Simulation summary

compound & symmetry & method & remark & result \\
\hline
a-SiO$_2$ with a Nb metal gate & - & DFT (r2SCAN) & a learned potential made the glass & EWF 3.97 eV; work function of the metal surface exposed by separating the interface 3.79 eV; work of separation with slabs frozen at the interface geometry 2.47 J m⁻² \\
orthorhombic Te$_2$SO$_7$(110) with a monoclinic Te$_2$O$_5$(001) overlayer & - & r2SCAN+rVV10 & - & W$_{sep}$ 0.643 J m⁻²; shortest interatomic distance across the interface 2.06 Å; potential step due to the interface dipole -0.535 eV \\
R-3m TlSbTe2(11-20) on P63/mmc MoTe2(0001) & - & r2SCAN+rVV10 with HSE06 band edges & - & VBO (TlSbTe$_2$ − MoTe$_2$) 0.535 eV; CBO (TlSbTe$_2$ − MoTe$_2$) -0.563 eV \\
InSbTi$_6$ & Amm2 & DFT (r2SCAN) & - & mass density 6.05 g/cm³; E$_{compound}$ − E$_{competing}$ phases 4 meV/atom; cohesion energy 4.45 eV atom⁻¹; Fermi-level density of states 0.59 per eV per atom \\